CaPdCuGa₂ (I-4m2, No. 119)
functional: PET-OMat-S (machine-learned potential)
formation energy: -0.5 eV/atom

Zn₂Cd₂Se₂TeS (P1, No. 1)
functional: PET-OMat-S+D3(BJ) (machine-learned potential)
cell volume per atom: 26 Å³/atom